Computed values

Formula  Symmetry  System  Method  Remark  Fermi contact hyperfine constant for ¹⁹F [MHz]  Anisotropic ¹⁹F hyperfine constant b (A∥ = a + 2b) [MHz]
wurtzite GaN  P63mc  vacancy of Ga next to interstitial F, charge +1, spin 3/2, about C3v symmetry, nucleus: F with 1 N at 1.46 Å, part of the defect, 2.58 Å from the atom with the most spin  r2SCAN on HSE06 geometries  a state with opposed spins is lower; the ground state is unsure; in a test radical the isotropic part was over 25% off the all-electron value  179  -13.3
4H-silicon carbide  -  F<sub>C</sub> center, 4H polytype, charge +2, spin 1/2, on the quasi-cubic site of C, about Cs symmetry, nucleus: F with 2 Si at 1.87 to 1.90 Å, part of the defect, 2.5 Å from the atom with the most spin  PBEsol on HSE06 geometries  this charge is never the stable one; in a test radical the isotropic part was over 25% off the all-electron value  1858  43.9